ZrZnH6 in #166, at 10 gigapascals / vdW-DF2 (remark: doubtful) / density of states within about 0.2 eV of the Fermi level 0.034 states/eV per atom
ordered Ge0.75Sn0.25 in #12 / DFT-r2SCAN / density of states within about 0.2 eV of the Fermi level 0.019 states/eV per atom
Co2Ir in #15 / DFT-PBEsol / density of states within about 0.2 eV of the Fermi level 1.327 states/eV per atom / spin polarisation near the Fermi level 1.17 % / largest spin moment on one atom 1.576 μB
NbTaCN in #25, in the unit cell of TaWCN / SCAN / density of states within about 0.2 eV of the Fermi level 0.493 states/eV per atom / mean Fermi velocity 4.035 10⁵ m/s
NiSi in #59, uniaxial [010] strain of -1.2% / DFT-PBEsol / density of states within about 0.2 eV of the Fermi level 0.278 states/eV per atom / mean Fermi velocity 5.852 10⁵ m/s / energy relative to the unstrained cell 0.327 meV/atom / uniaxial stress, positive in tension -0.656 GPa
BaHfZn2 in P4/mmm, -2% uniaxial strain along [110] / DFT-PBE / density of states within about 0.2 eV of the Fermi level 0.596 states/eV per atom / mean Fermi velocity 4.202 10⁵ m/s / energy relative to the unstrained cell 2.312 meV/atom / uniaxial stress, positive in tension -1.511 GPa
SnSb in Fm-3m, on the lattice of SnAs / DFT-PBE / density of states within about 0.2 eV of the Fermi level 0.343 states/eV per atom / mean Fermi velocity 15.54 10⁵ m/s / shear modulus (Hill average) 32.63 GPa / Young's modulus (Hill average) 89.74 GPa / elastic constant C11 260.7 GPa / elastic constant C12 49.14 GPa
TiCaO2Te in #156, strained +2.25% in shear between [0001] and [1-100] / BLYP / density of states within about 0.2 eV of the Fermi level 0.232 states/eV per atom
L12 Al3Ti / revPBE / density of states within about 0.2 eV of the Fermi level 0.580 states/eV per atom / mean Fermi velocity 5.093 10⁵ m/s
ZrTiNi4Si4 in #65 / DFT-PBE / density of states within about 0.2 eV of the Fermi level 0.681 states/eV per atom
SnNbS4, freestanding sheet / DFT-r2SCAN / density of states within about 0.2 eV of the Fermi level 0.429 states/eV per atom
L12 ZrIr3 in Pm-3m, +1% biaxial strain in the (001) plane, other dimensions held / PW91 / density of states within about 0.2 eV of the Fermi level 0.733 states/eV per atom / mean Fermi velocity 4.889 10⁵ m/s
Nb2TaZrN4 in #166, at 12 gigapascals / vdW-DF-cx / density of states within about 0.2 eV of the Fermi level 0.375 states/eV per atom
FeMnAs in #189 / DFT-PBE (remark: doubtful) / density of states within about 0.2 eV of the Fermi level 0.437 states/eV per atom / spin polarisation near the Fermi level -27.59 %
Cu2AuSn in Fm-3m / DFT (LDA) / density of states within about 0.2 eV of the Fermi level 0.253 states/eV per atom / mean Fermi velocity 11.33 10⁵ m/s
Ta2Nb4C3 in Cm / DFT-PBE / density of states within about 0.2 eV of the Fermi level 0.328 states/eV per atom / energy relative to the C2/m order with 50% unlike pairs -1.106 meV/atom